HCOOH(ads) → HCOO(ads) + H(ads) on Me-amd-precovered (2.4 nm⁻²) Ru(10-15), 1.69 nm² cell, Me-amd: N,N'-dimethylacetamidinate; RPBE//rev-vdW-DF2; reverse activation energy relative to the separately adsorbed products 1.29 eV
SiH3CH3* dissociation into SiH2CH3* and H* on Si-terminated Mo3Si(110) with 11.1 preadsorbed C atoms per nm², 1.35 nm² cell; rev-vdW-DF2 (remark: this method missed its lab check on clean surfaces' barriers; the surface itself rearranges; the layer rearranges into a lower form than its reference; the layer has a lower arrangement that the search missed; counts from the reactant's rearranged layer; may include a further rebuilding of the surface); reverse activation energy relative to the separately adsorbed products 1.16 eV